[DFT-PBEsol] orthorhombic BaTa6O16 in Amm2, P incorporated on the O sublattice (site 10 of 10), P doping level: 6.25%: total magnetization of the cell = 1 μ_B, maximum spin magnetic moment on a single atom = 0.489 μ_B